Calculated properties

evGW@r2SCAN gives Ag<sub>3</sub>AsS<sub>4</sub> in I-42m a calculated band gap E<sub>g</sub> of 1.68 eV.
v2-sregTM gives MoIrRu₃Ni₃ in #115 a density of electronic states g(E) within roughly 0.2 eV on either side of the Fermi level of 1.125 states/eV per atom.
r2SCAN+SOC gives tantalum zirconium selenide (TaZrSe<sub>2</sub>) in P6<sub>3</sub>/mmc a volume of 21.8 Å3/atom.
PET-MAD-S 1.6 (machine-learned potential) predicts that BeZn4Te5 in I-4 has an elastic tensor component C<sub>44</sub> of 35.82 GPa, a Poisson's ratio from the Hill-averaged bulk and shear moduli of 0.270, a polycrystalline longitudinal sound velocity of 3.912 km s⁻¹, a S-wave velocity of the polycrystalline material of 2.197 km s⁻¹ and a Debye temperature from elastic constants of 241.8 K.
PET-OMat-S (machine-learned potential) predicts that VRuMn2 in P4/mmm (remark: not the ground state; without LO-TO splitting) has an ω<sub>max</sub>(Γ) of 290 cm^-1.
DFT-PBEsol gives intermetallic Ni<sub>3</sub>Cd in I4/mmm (FM) a lattice constant a of 3.680 Å, a unit-cell parameter c of 14.61 Å, a mass per unit volume of 9.682 g/cm^3 and a ⟨d<sub>NN</sub>⟩ of 2.590 Å.
DFT-PBEsol gives intermetallic In<sub>2</sub>CoNiSn<sub>2</sub> in R3m a formation energy per atom of -0.15 eV per atom.
DFT (r2SCAN) predicts that hafnium zirconium molybdenum nitride (Hf<sub>2</sub>ZrMoN<sub>2</sub>) in Amm2 has a mass per unit volume of 10.82 g/cm^3, a ⟨d<sub>NN</sub>⟩ of 2.145 Å, a lattice constant a of 3.235 Å, a cell length b of 7.466 Å, a unit-cell parameter c of 7.273 Å and a mean distance d<sub>avg</sub> of the 3 nearest atoms from the Zr site of 2.227 Å.